ωB97X-D3(BJ) gives the reactant complex of the gas-phase protolysis Ir(MeCp)(chd) + HBr → Ir(chd)Br + MeCpH (singlet; MeCpH: 1-methylcyclopentadiene, chd: 1,3-cyclohexadiene) an Ir-C internuclear distance for the bond broken in going from reactants to products of 2.18 Å, a Mayer bond order for the iridium–carbon bond that undergoes cleavage in the reaction of 2.09, a H-Br internuclear distance for the bond broken in going from reactants to products of 1.45 Å, a Mayer bond order for the hydrogen–bromine bond that undergoes cleavage in the reaction of 0.89, an Ir–Br separation for the bond created by the reaction of 3.95 Å and a Mayer bond index of the Ir-Br bond that the reaction creates of 0.03.
ωB97X-D3(BJ) gives the gas-phase ligand exchange Ir(EtCp)(CO)2 + Al(CH3)3 → Ir(CH3)(CO)2 + Al(EtCp)(CH3)2 a r_Ir–C (new bond in product 1) of 2.06 Å, a Mayer's bond order for the new iridium-carbon bond in the first-listed product of 0.90, a Hirshfeld partial charge on the Ir atom of the first product of 0.12 e, an Al-C distance (new bond, second product) of 2.25 Å, a MBO(Al–C) for the new bond in the second product of 1.87 and a Hirshfeld charge of the aluminum atom in the second product of 0.48 e.
ωB97X-D3(BJ) predicts that an intermediate of the gas-phase ligand exchange Ir(cod)Cp + AlH3 → IrH(cod) + AlH2Cp (singlet, with both the old and the new bonds; cod: 1,5-cyclooctadiene) has an Ir-C internuclear distance for the bond broken in going from reactants to products of 2.28 Å, a Mayer bond order for the iridium–carbon bond that undergoes cleavage in the reaction of 1.02, an Al-H internuclear distance for the bond broken in going from reactants to products of 1.85 Å, a Mayer bond order for the aluminum–hydrogen bond that undergoes cleavage in the reaction of 0.38, an Ir–H separation for the bond created by the reaction of 1.68 Å and a Mayer bond index of the Ir-H bond that the reaction creates of 0.56.